AlInAs$_{2}$(001) [P-4m2] [zincblende (100)] grown on MgSiAs$_{2}$(001) [I-42d], fit 2
functional: r²SCAN+rVV10
interface dipole: 0.25 eV

I4/mmm TiAl3(112) on Cc Ga2S3(010)
functional: r²SCAN+rVV10
interface dipole: -1.17 eV

V$_{2}$MoO$_{8}$(010) [Cmm2] grown on BaTiO$_{3}$(110) [P4mm]
functional: r²SCAN+rVV10
interface dipole: 1.46 eV

Bi$_{2}$Te$_{3}$/MoSi$_{2}$N$_{4}$ van der Waals heterostructure
functional: r²SCAN+rVV10
interface dipole: 0.137 eV

SnSe$_{2}$/ZrSe$_{3}$ van der Waals heterostructure
functional: r²SCAN+rVV10
interface dipole: 0.095 eV

Pmmn RuB2(110) on I4mm Pb2ZrTiO6(100) [perovskite (110)]
functional: r²SCAN+rVV10
interface dipole: 2.01 eV

ScSe(100) [Fm-3m] grown on B$_{4}$C(010) [Cm]
functional: r²SCAN+rVV10
interface dipole: -1.94 eV

AlF$_{3}$(01-12) [R-3c] grown on Sb$_{2}$TeSe$_{2}$(0001) [R3m]
functional: r²SCAN+rVV10
interface dipole: 0.18 eV